First-principles data

outward B diffusion at NiAl(100) (Al-terminated), 1.5 B atoms/nm², from the lowest-energy site at a depth of 2.15–4.3 Å to the lowest-energy site within 2.15 Å below the surface
functional: rev-vdW-DF2 + harmonic transition-state theory
remark: not checked against measurements; run without spin, though it may be magnetic; a lower route may have been missed
decimal logarithm of the rate constant k in reciprocal seconds at 200 °C: 10.5
decimal logarithm of the rate constant k in reciprocal seconds at 300 °C: 11.0
decimal logarithm of the rate constant k in reciprocal seconds at 400 °C: 11.3

gas-phase reaction Al(N(CH3)2)2(Me-amd) → AlH(N(CH3)2)(Me-amd) + CH3NCH2, Me-amd: N,N'-dimethylacetamidinate
functional: transition-state theory on PBE0-D3(BJ) with Lindemann falloff
remark: the same calculation in ωB97M-V missed its lab check on main-group rates
log10 of the pressure-dependent rate constant in s⁻¹ at 300 °C and 100 Pa of N2: -5.9

outward diffusion of oxygen at the Mo/Si-terminated tetragonal MoSi2(110) surface, most weakly bound atom of a 5.6 atoms/nm² O adlayer (3 per cell), the rest remaining adsorbed, from its most stable site at a depth of 2.15–4.3 Å to its most stable subsurface site within 2.15 Å of the surface
functional: RPBE + harmonic transition-state theory on rescaled rev-vdW-DF2 geometries and vibrations
remark: not checked against measurements
decimal logarithm of the rate constant k in reciprocal seconds at 200 °C: 5.0
decimal logarithm of the rate constant k in reciprocal seconds at 300 °C: 6.4
decimal logarithm of the rate constant k in reciprocal seconds at 400 °C: 7.4

near-surface diffusion of atomic Si into the Cu(100) slab, 1.7 Si nm⁻², incorporation from the most stable surface site into the most stable subsurface site (2.15–4.3 Å deep)
functional: rev-vdW-DF2 + harmonic transition-state theory
remark: not checked against measurements; a whole plane shifted sideways, so it may depend on the slab's size; the saddle leads to a state with a displaced host atom
decimal logarithm of the rate constant k in reciprocal seconds at 200 °C: -14.3
decimal logarithm of the rate constant k in reciprocal seconds at 300 °C: -9.6
decimal logarithm of the rate constant k in reciprocal seconds at 400 °C: -6.3

near-surface diffusion of atomic O into the W(100) slab, O at 1.2 at./nm², from its strongest binding site on the surface to its strongest within 2.15 Å below it
functional: BEEF-vdW + harmonic transition-state theory on rescaled rev-vdW-DF2 geometries and vibrations
remark: the same calculation in rev-vdW-DF2 missed its lab check
decimal logarithm of the rate constant k in reciprocal seconds at 200 °C: -40.7
decimal logarithm of the rate constant k in reciprocal seconds at 300 °C: -31.5
decimal logarithm of the rate constant k in reciprocal seconds at 400 °C: -24.9

Si44O66 model of amorphous SiOₓ with x = 1.5, reaction Si-O + HCl → Si-Cl + H-O of one molecule with one Si-O bond, one site chosen for a low TS energy: bond length 1.66 Å, Si under attack bound to 2 O and 2 Si, departing O bound to 2 Si, ∠Si–O–Si = 145°
functional: transition-state theory on r2SCAN+rVV10
remark: not checked against measurements; the glass is a bond-switching model; may be several orders of magnitude too high; rough, as the saddle's unstable mode wasn't resolved; no tunnelling or back reaction
log10 of the reaction rate constant k in s⁻¹ at 25 °C, starting from the molecular precursor state beside the bond: 0.2
log₁₀ k_eff (effective rate per bond in s⁻¹, equilibrium with 1 bar gas, 25 °C): -0.4

vitreous Si2N2O, reaction Si-N + H2S → Si-SH + H-N of one molecule with one Si-N bond, a single 1.73 Å bond taken as typical, Si under attack has 1 Si–O and 3 Si–N bonds, leaving N bridges 3 Si with angles of 108° and 111° to the attacked bond
functional: transition-state theory on r2SCAN+rVV10
remark: not checked against measurements; a learned potential made the glass; may be several orders of magnitude too high; the attacked bond doesn't fully break; no tunnelling or back reaction
log10 of the reaction rate constant k in s⁻¹ at 25 °C, starting from the molecular precursor state beside the bond: -65.6
log₁₀ k_eff (effective rate per bond in s⁻¹, equilibrium with 1 bar gas, 25 °C): -75.7

outward diffusion of F at the stepped Mo(321) surface, the most weakly bound atom of an adsorbed layer of 10.8 F atoms/nm² (6 per cell), with the others left on the surface, from its most stable site 2.15 to 4.3 Å deep to that up to 2.15 Å deep
functional: RPBE + harmonic transition-state theory on rescaled rev-vdW-DF2 geometries and vibrations
remark: not checked against measurements
decimal logarithm of the rate constant k in reciprocal seconds at 200 °C: 10.6
decimal logarithm of the rate constant k in reciprocal seconds at 300 °C: 11.1
decimal logarithm of the rate constant k in reciprocal seconds at 400 °C: 11.4